Q: What does r2SCAN give for Al substituting for Hf at the (011) twin boundary in monoclinic HfO2 (substituting for Hf 0.4 Å from the boundary plane, charge -1, one solute atom per 1.13 nm²) (remark: not checked against measurements; no finite-size charge correction; the two grains differ in potential)?
A: The E_seg relative to a substitutional site in bulk HfO2 (negative if bound) is -1.03 eV.